Computed values

Compound; Symmetry; System; Method; Remark; Result
monoclinic ordered CdSnP₀.₅Sb₁.₅; C2, monoclinic; In dopant on a Sn site, site fraction 1/8; MS1; doubtful: it includes the strain energy of another functional's geometry; energy of substitution 0.06 eV
wolframite-type FeMoO4; P2/c; (001) surface, 9.8 Å film; r2SCAN meta-GGA; -; γ_surf 0.93 J/m^2
orthorhombic ordered Hf₀.₅Zr₀.₃₇₅Ti₀.₁₂₅; Pmn2₁, orthorhombic; -; GGA-PBEsol; -; B0 108 GPa
LaTa2Ir2; I4/mmm; Au substituting for Ir, 1 in 10; HSE06 hybrid DFT; -; electronic DOS in a window of about ±0.4 eV centered on the Fermi energy 0.512 states/eV per atom
orthorhombic La₃InGe; Fmmm, orthorhombic; -; MACE-MPA-0 (machine-learned potential); -; B0 48 GPa
MgPd4Sn2; R-3m; (0001) surface, 21.7 Å film; r2SCAN meta-GGA; -; electronic DOS in a window of about ±0.2 eV centered on the Fermi energy 0.429 states/eV per atom
FeAl5; P21/m; neutral Al vacancy (site 4 of 4), 36-atom cell; SG4; -; electronic DOS in a window of about ±0.4 eV centered on the Fermi energy 0.421 states/eV per atom
tetragonal Sc₄AgCu; P4/mmm, tetragonal; (110) face, 6.9 Å slab; r2SCAN meta-GGA; -; workfunction 3.24 eV
Mn4Fe3CoAl4; I4mm; -; GGA-PBEsol; -; B0 192 GPa
rhombohedral MgZn₆S₇; R3m, rhombohedral; N dopant on a S site (site 7 of 7), site fraction 1/21; MS-PBEl; doubtful: the moment doesn't fit the electron count, so bands are partly filled on this k-mesh; "total spin moment ms of the cell 0.652 μ_B; maximum local spin moment 0.222 μ_B"
tetragonal Cs₂GeF₂Cl₄; I4/mmm, tetragonal; -; HSE06 hybrid DFT; -; "a-axis length 7.224 Å; lattice constant c 10.29 Å; density ρ 3.204 g/cc; mean nearest-neighbour (NN) spacing 2.431 Å; separation of the closest pair of atoms 1.794 Å"
orthorhombic CaV₂O₅; Pmmn, orthorhombic; -; HSE06 hybrid DFT; "not the ground state; doubtful"; theoretical largest eigenvalue gap in the neighborhood of the Fermi level 3.112 eV
Cs2K2HgSb2; R-3m; (11-20) surface, 12.2 Å film; TM; -; theoretical VBM–CBM gap 0.64 eV
Ti5Pd3; P4/mmm; -; HSE06 hybrid DFT; -; theoretical VBM–CBM gap 0.00 eV
monoclinic ordered Ge₀.₃₇₅Sn₀.₁₂₅Si₀.₅; Cm, monoclinic; -; SevenNet-l3i5 (machine-learned potential); -; V/N 23.1 Å³/atom
MgAgCu2; I-4m2; neutral Ag vacancy, 32-atom cell, from the pure elements; PET-OMat-S (machine-learned potential); -; energy of formation 0.93 eV